calcium cobalt gold silicide CaCoAuSi$_{2}$ (space group I$\bar{4}$m2); SevenNet-0 (machine-learned potential); lowest optical phonon at the zone centre (negative if imaginary) 58.78 cm⁻¹